DFT results

## Sc6Ga2N [Fm-3m], +0.5% biaxial strain in the (001) plane
LDA results
DOS within ~0.2 eV of E$_{F}$: 0.852 states/eV per atom

## Ag2ZnPbTe4 [I-42m], at 3 GPa
HSE06 results
DOS within ~0.2 eV of E$_{F}$: 0.074 states/eV per atom

## ZrTiAs$_{2}$ [P-3m1]
PBEsol results
DOS within ~0.2 eV of E$_{F}$: 0.710 states/eV per atom
VRH shear modulus G: 42.53 GPa
Hill-averaged Young's modulus: 114.4 GPa
single-crystal elastic constant C11: 181.2 GPa
single-crystal elastic constant C12: 88.14 GPa
single-crystal elastic constant C13: 93.98 GPa

## Cu4PtAl5 [P4/mmm]
WC results
DOS within ~0.2 eV of E$_{F}$: 0.242 states/eV per atom